Computed values

| crystal | symmetry | system | theory | result |
|---|---|---|---|---|
| NbW2Ge3Si3 | I4mm | +2% biaxial strain in the (100) plane, other dimensions held | DFT (r2SCAN) | mean distance to the nearest neighbour 2.684 Å; shortest distance from W to its first shell of neighbours 2.673 Å; longest distance from W to its first shell of neighbours 2.826 Å |
| wurtzite ZnSe | - | +1% axial strain along [0001] at fixed cross-section | DFT-PBEsol | mean distance to the nearest neighbour 2.444 Å; shortest distance from Se to its first shell of neighbours 2.444 Å; longest distance from Se to its first shell of neighbours 2.456 Å |
| Au₄Cr | I4/m | +1% axial strain along [100] at fixed cross-section | DFT-PBE | mean distance to the nearest neighbour 2.885 Å; shortest distance from Cr to its first shell of neighbours 2.893 Å; longest distance from Cr to its first shell of neighbours 2.940 Å |
| IrPd2NiGe2 | P-4m2 | +2.4% uniaxial strain along [100], other dimensions held | DFT-PBEsol | mean distance to the nearest neighbour 2.430 Å; shortest distance from Ge to its first shell of neighbours 2.425 Å; longest distance from Ge to its first shell of neighbours 2.740 Å |
| NbWS4 | - | sheet | DFT-PBE | mean distance to the nearest neighbour 2.432 Å; height between the outermost atoms 3.142 Å; lattice constant a 3.276 Å; lattice constant b 5.687 Å; mean distance from the W site to its 6 nearest neighbours 2.430 Å |
| GaCuBr₄ | - | 2D slab, ε_biax = +4% in plane | DFT-PBEsol | mean distance to the nearest neighbour 2.561 Å; height between the outermost atoms 2.960 Å; shortest distance from Br to its first shell of neighbours 2.483 Å; longest distance from Br to its first shell of neighbours 2.752 Å |
| TiVO4 | Cm | +2.4% biaxial strain in the (010) plane, other dimensions held | DFT-PBE | mean distance to the nearest neighbour 1.840 Å; shortest distance from V to its first shell of neighbours 1.708 Å; longest distance from V to its first shell of neighbours 2.217 Å |
| NaBiCl4 | - | sheet | DFT-PBEsol | mean distance to the nearest neighbour 2.711 Å; height between the outermost atoms 3.081 Å; lattice constant a 4.045 Å; lattice constant b 7.158 Å; mean distance from the Na site to its 6 nearest neighbours 2.827 Å |
| t-HfO₂ | - | ε_biax = -3.6% in the (001) plane, all other strains zero | DFT-PBEsol | mean distance to the nearest neighbour 2.027 Å; shortest distance from O to its first shell of neighbours 2.027 Å; longest distance from O to its first shell of neighbours 2.027 Å |
| ScIn₂BN₄ | Cm | keeping the Ga₂ScBN₄ lattice | DFT-PBEsol | mean distance to the nearest neighbour 1.757 Å; mean distance from the In site to its 4 nearest neighbours 2.041 Å |
| Ta₆O | C2/m | ε_biax = -3% in the (001) plane, all other strains zero | DFT-PBEsol | mean distance to the nearest neighbour 2.125 Å; shortest distance from Ta to its first shell of neighbours 2.025 Å; longest distance from Ta to its first shell of neighbours 2.200 Å |
| BaMo6S8 | R-3 | +1.6% biaxial strain in the (0001) plane, other dimensions held | DFT-PBEsol | mean distance to the nearest neighbour 2.439 Å; shortest distance from S to its first shell of neighbours 2.371 Å; longest distance from S to its first shell of neighbours 2.604 Å |
| SnGe9 | Imm2 | +1.6% uniaxial strain along [001], other dimensions held | DFT-PBEsol | mean distance to the nearest neighbour 2.484 Å; shortest distance from Ge to its first shell of neighbours 2.467 Å; longest distance from Ge to its first shell of neighbours 2.642 Å |
| Mo₂NbTaP₄ | P3m1 | +1.8% [11̄00]/[0001] shear strain | DFT-PBE | mean distance to the nearest neighbour 2.475 Å; shortest distance from Mo to its first shell of neighbours 2.442 Å; longest distance from Mo to its first shell of neighbours 2.500 Å |
| Fe2BiCl | - | sheet | DFT-PBEsol | mean distance to the nearest neighbour 2.492 Å; height between the outermost atoms 3.799 Å; lattice constant a 3.446 Å; mean distance from the Bi site to its 4 nearest neighbours 2.721 Å |
| VTaN₂ | Pmm2 | -3% axial strain along [100] at fixed cross-section | DFT-PBE | mean distance to the nearest neighbour 2.116 Å; shortest distance from N to its first shell of neighbours 2.096 Å; longest distance from N to its first shell of neighbours 2.160 Å |
| Sn₂Mg₂STe₃ | Pmmm | ε_biax = +4.5% in the (001) plane, all other strains zero | DFT-PBEsol | mean distance to the nearest neighbour 2.993 Å; shortest distance from S to its first shell of neighbours 2.901 Å; longest distance from S to its first shell of neighbours 3.177 Å |
| AlGaNP | Pm | +2.25% [010]/[100] shear strain | DFT-PBEsol | mean distance to the nearest neighbour 2.038 Å; shortest distance from N to its first shell of neighbours 1.884 Å; longest distance from N to its first shell of neighbours 2.168 Å |
| MgKCsSe₂ | P4̄m2 | keeping the CsKMgTe₂ lattice | DFT-PBEsol | mean distance to the nearest neighbour 3.180 Å; mean distance from the Se site to its 2 nearest neighbours 2.971 Å |
| Pt₄B₃ | C2/c | keeping the Co₄B₃ lattice | DFT-PBEsol | mean distance to the nearest neighbour 1.921 Å; mean distance from the Pt site to its first shell of neighbours 2.068 Å |
| Sn₄Au₂NiCo | P2/m | ε_biax = +3% in the (100) plane, all other strains zero | DFT (r2SCAN) | mean distance to the nearest neighbour 2.655 Å; shortest distance from Au to its first shell of neighbours 2.648 Å; longest distance from Au to its first shell of neighbours 2.928 Å |
| Ni₄Pd₂Pt₃Fe₃ | Pmm2 | +3.38% [010]/[100] shear strain | DFT-PBE | mean distance to the nearest neighbour 2.565 Å; shortest distance from Fe to its first shell of neighbours 2.482 Å; longest distance from Fe to its first shell of neighbours 2.775 Å |
| VMoN₂ | P4/mmm | keeping the NbVN₂ lattice | DFT-PBEsol | mean distance to the nearest neighbour 2.122 Å; mean distance from the Mo site to its 6 nearest neighbours 2.125 Å |
| ordered Cd₀.₅Hg₀.₅S | P4̄m2 | keeping the CdHgSe₂ lattice | DFT-PBEsol | mean distance to the nearest neighbour 2.638 Å; mean distance from the S site to its 4 nearest neighbours 2.646 Å |